Simulation summary

1. Ni2STaTe2 (#11): r2SCAN+rVV10 ω_p 1.84 eV, root-mean-square Fermi velocity 2.31 ×10⁵ m/s, ρ·λ 35.6 ×10⁻¹⁶ Ω m², minimum plasma energy ħω_p 1.25 eV, Drude plasma energy (maximum over directions) 2.35 eV, resistivity scaling figure of merit ρλ for the best axis 23.0 ×10⁻¹⁶ Ω m²
2. AuNi6Sc12 (#204): r2SCAN ω_p 1.49 eV, root-mean-square Fermi velocity 1.36 ×10⁵ m/s, ρ·λ 33.3 ×10⁻¹⁶ Ω m², current spin polarisation P -45 %
3. Co6Mn6Y (#71): r2SCAN ω_p 3.23 eV, root-mean-square Fermi velocity 2.83 ×10⁵ m/s, ρ·λ 15.6 ×10⁻¹⁶ Ω m², minimum plasma energy ħω_p 2.81 eV, Drude plasma energy (maximum over directions) 3.69 eV, resistivity scaling figure of merit ρλ for the best axis 12.1 ×10⁻¹⁶ Ω m²
4. Ru2TaIn (P4/mmm): r2SCAN ω_p 2.03 eV, root-mean-square Fermi velocity 2.94 ×10⁵ m/s, ρ·λ 43.2 ×10⁻¹⁶ Ω m², minimum plasma energy ħω_p 1.07 eV, Drude plasma energy (maximum over directions) 2.37 eV, resistivity scaling figure of merit ρλ for the best axis 32.8 ×10⁻¹⁶ Ω m²